With rev-vdW-DF2, we obtain for a (101) slab of tetragonal Sc2HfIn3 [P4/mmm] (film 12.2 angstroms in thickness) a near-Fermi-level density of states (DOS, window half-width ≈ 0.2 eV) of 0.940 states/eV per atom.